Calculated properties

Calculations on InAlPSb [R3m, rhombohedral] with r²SCAN yield a volume per atom of 27.5 A^3/atom.
With PBEsol, we obtain for ferroelectric lithium metatantalate (11-20) (7.7 Å film) an E_vac − E_VBM of 7.03 eV.
Calculations on a neutral lanthanum monovacancy (VLa) in A-lanthanum(III) oxide (30-atom cell) with r²SCAN yield a calculated widest DOS gap near the Fermi level E_F of 4.269 eV and a calculated energy of the lowest unoccupied state relative to the highest occupied state of 0.000 eV. Measurements on undoped La2O3 (P-3m1) find a band gap of 6.0 eV (indirect, approximate).
Calculations on a neutral germanium monovacancy (VGe) in hafnium germanate [Cmmm, orthorhombic] (24-atom cell) with LDA yield a mean outward relaxation of the nearest neighbours around the defect of 0.262 Å and a maximum atomic displacement in the host lattice of 0.606 Å.
With PBEsol, we obtain for the (1 1 0) surface of orthorhombic tridymite (silicon(IV) oxide) [C2221, orthorhombic] (4.3 Å film) a surface energy of 0.55 J/m². As measured, SiO2 (amorphous) has a mean surface energy of 0.259 J/m² (296 K, surface enthalpy, dried precipitated silica gel, heat of solution calorimetry).
With PBE, we obtain for the (100) surface of HfNi2Si2 [I4/mmm] (7.4 Å film) (remark: doubtful: it includes the strain energy of another functional's geometry) a surface energy of 2.20 J/m².
Calculations on PbSi5Ge3C3 [Cm, monoclinic] with PBEsol yield a formation enthalpy of 0.38 eV atom⁻¹.
Calculations on Zn3AlGaO6 [Pm] with PBE yield a hole effective mass (harmonic mean over directions) of 1.118 m₀ and an energy relative to the composition-weighted average of Zn3Ga2O6 and Zn3Al2O6 in their R3m forms of 0.779 meV per atom.